First-principles data

DFT (PBEsol) run on Mn5Pt (Cmmm, #65) (remark: doubtful; without LO-TO splitting) finished: highest phonon wavenumber at q = 0 (without LO–TO splitting) = 275 cm-1
SevenNet-0 (machine-learned potential) run on PdRuF6 (R-3) (remark: without LO-TO splitting) finished: highest phonon wavenumber at q = 0 (without LO–TO splitting) = 500 cm-1
DFT (PBEsol) run on Ni2AuSn2 (P3m1), at 3 GPa (remark: without LO-TO splitting) finished: highest phonon wavenumber at q = 0 (without LO–TO splitting) = 251 cm-1
DFT (PBEsol) run on CuIn4Rh3 (P4/mmm, #123) (remark: without LO-TO splitting) finished: highest phonon wavenumber at q = 0 (without LO–TO splitting) = 189 cm-1